DD-PBE0 on HSE06 geometries predicts that an interstitial Cr atom next to a substitutional C dopant (Cr(i)–C(Si)) in diamond cubic Si [Fd-3m] (charge 0, spin 2, about Cs symmetry, nucleus: Si with 1 C at 1.94 Å, 3 Si at 2.33 to 2.48 Å and 1 Cr at 2.56 Å, 2.56 Å from the atom with the most spin, mean of 2 alike) (remark: the isotropic part lacks core polarization) has a ²⁹Si isotropic hyperfine coupling constant of 4.89 MHz and a ²⁹Si anisotropic HFCC A_aniso (A∥ = A_iso + 2A_aniso) of -0.81 MHz.
hybrid DFT (HSE06) predicts that an interstitial H atom next to a substitutional Cl impurity at the C site (H(i)–Cl(C)) in 4H-SiC (4H polytype, charge +1, spin 1/2, on the quasi-cubic site of C, about C1 symmetry, nucleus: Si with 4 C at 1.88 to 1.89 Å, 4.88 Å from the atom with the most spin) (remark: the isotropic part lacks core polarization) has a ²⁹Si isotropic hyperfine coupling constant of -33.3 MHz and a ²⁹Si anisotropic HFCC A_aniso (A∥ = A_iso + 2A_aniso) of -1.19 MHz.